Calculated properties

CdAl2Se4 [Fd-3m] | r2SCAN | elastic stiffness C11: 89.6 GPa | elastic stiffness C12: 62.2 GPa | elastic stiffness C44: 47.0 GPa
Nb7Au [P4/mmm, no. 123] | r2SCAN | elastic stiffness C11: 249 GPa | elastic stiffness C12: 147 GPa | elastic stiffness C13: 142 GPa | elastic stiffness C33: 277 GPa | elastic stiffness C44: 48.0 GPa | elastic stiffness C66: 32.8 GPa
In6IrSe2S [P1, no. 1] | r2SCAN+rVV10 | elastic stiffness C44: 20.6 GPa | elastic stiffness C55: 10.9 GPa | elastic stiffness C66: 19.4 GPa | elastic stiffness C14: -5.1 GPa | elastic stiffness C15: 6.5 GPa | elastic stiffness C16: -3.1 GPa
Sr2WN3 [P-1, no. 2] | r2SCAN | elastic stiffness C45: -2.6 GPa | elastic stiffness C46: -3.1 GPa | elastic stiffness C56: -5.9 GPa
CrFe5Al2 [I4/mmm, no. 139] | r2SCAN (remark: elastically unstable) | elastic stiffness C11: 281 GPa | elastic stiffness C12: 7.0 GPa | elastic stiffness C13: 82.8 GPa | elastic stiffness C33: 229 GPa | elastic stiffness C44: 68.3 GPa | elastic stiffness C66: -4.5 GPa
Mn4SnTe8 [R-3m, no. 166] | r2SCAN+rVV10 | elastic stiffness C11: 61.0 GPa | elastic stiffness C12: 18.2 GPa | elastic stiffness C13: 20.3 GPa | elastic stiffness C33: 33.9 GPa | elastic stiffness C44: 18.3 GPa | elastic stiffness C14: -7.3 GPa
Sr2Cu2ZnO2S2 [I4/mmm] | r2SCAN | elastic stiffness C11: 180 GPa | elastic stiffness C12: 78.9 GPa | elastic stiffness C13: 51.0 GPa | elastic stiffness C33: 109 GPa | elastic stiffness C44: 44.9 GPa | elastic stiffness C66: 58.1 GPa
Ca3Pd4In2 [C2/m] | r2SCAN | elastic stiffness C44: 27.9 GPa | elastic stiffness C55: 19.8 GPa | elastic stiffness C66: 21.1 GPa | elastic stiffness C15: 2.9 GPa | elastic stiffness C25: 9.4 GPa | elastic stiffness C35: 8.2 GPa
Ni3Pd3Pt [R-3] | r2SCAN | elastic stiffness C15: 18.9 GPa
Hf4ZnGaN2 [P-6m2, no. 187] | r2SCAN | elastic stiffness C11: 307 GPa | elastic stiffness C12: 83.2 GPa | elastic stiffness C13: 107 GPa | elastic stiffness C33: 258 GPa | elastic stiffness C44: 113 GPa
Zr4CoPdP2 [Pm, no. 6] | r2SCAN | elastic stiffness C44: 103 GPa | elastic stiffness C55: 77.0 GPa | elastic stiffness C66: 92.2 GPa | elastic stiffness C15: -10.6 GPa | elastic stiffness C25: 6.7 GPa | elastic stiffness C35: -5.4 GPa
BaRuZn3 [Pm-3m, no. 221] | r2SCAN | elastic stiffness C11: 161 GPa | elastic stiffness C12: 22.2 GPa | elastic stiffness C44: 12.8 GPa